Simulation summary

Q: What does DFT-LDA give for CoCu in Pm-3m (remark: doubtful: it includes the strain energy of another functional's geometry)?
A: The ΔE relative to P6̄m2 is 108.1 meV atom⁻¹.